We ran PBEsol on CdCu2O3 [P3m1] (ε_biax = -1.6% in the (0001) plane) and found that its lattice constant a is 3.217 Å, its lattice constant c is 16.57 Å, its density is 6.431 g/cm³, its mean distance to the nearest neighbour is 1.982 Å, its shortest distance from O to its first shell of neighbours is 1.899 Å and its longest distance from O to its first shell of neighbours is 2.187 Å.
We ran PBEsol on SnGe7Si4 [P3m1] and found that its lattice constant a is 3.994 Å, its lattice constant c is 19.80 Å, its density is 4.489 g/cm³, its mean distance to the nearest neighbour is 2.434 Å, its shortest distance from Ge to its first shell of neighbours is 2.403 Å and its longest distance from Ge to its first shell of neighbours is 2.476 Å.
We ran PBE on IrCoGeSi [P2_1] and found that its lattice constant a is 4.708 Å, its lattice constant b is 4.658 Å, its lattice constant c is 4.766 Å, its density is 11.18 g/cm³, its mean distance to the nearest neighbour is 2.400 Å and its β of the conventional cell is 90.89 °.
When CuAl7 [C2/m] (at p = 1.5 GPa) is calculated with PBEsol, the lattice constant a is 9.644 Å, the lattice constant b is 5.588 Å, the lattice constant c is 4.782 Å, the density is 3.447 g/cm³, the mean distance to the nearest neighbour is 2.738 Å and the shortest distance from Cu to its first shell of neighbours is 2.720 Å.